DFT results

an adlayer of atomic H on Co/Si-terminated CoSi2(110), 1.21 nm² cell by rev-vdW-DF2 (remark: not checked against measurements) → average formation energy per adsorbate with respect to H2 gas, 17.3 adsorbates/nm² -0.22 eV, average formation energy per adsorbate with respect to H2 gas, 19.8 adsorbates/nm² -0.14 eV